DFT results

Crystal; Space group; System; Theory; ⟨vF⟩ [×10⁵ m/s]
CaCuSn; #44; r2SCAN structure, axes a < c < b; r2SCAN with spin–orbit coupling; 5.36
La3Cd2As6; C2/m; r2SCAN structure, axes b < c < a; PBEsol; 11.5
YPtGe2; #71; r2SCAN structure, axes a < b < c; LAK; 6.32